formula & space group & case & theory & remark & ⁶⁹Ga quadrupolar coupling constant CQ [MHz] & ∫(ρ↑ − ρ↓) dV over the atom's Voronoi cell [electrons] \\
\hline
wurtzite GaN & P6_3mc, No. 186 & B_Ga-Mn_Ga, charge 0, spin 2, about C1 symmetry, nucleus: Ga with 4 N at 1.94 to 1.96 Å, 3.24 Å from the atom with the most spin & DD-PBE0 on HSE06 geometries & - & 3.11 & 0.010 \\
beta-Ga2O3 & C2/m & Li on Ga's site, charge +1, spin 3/2, on the Ga site with 4 O at a mean 1.84 Å, about Cs symmetry, nucleus: Ga with 6 O at 1.93 to 2.06 Å, 2.03 Å from the atom with the most spin, mean of 2 alike & DD-PBE0 on HSE06 geometries & the ground state is unsure & 13.6 & -0.007 \\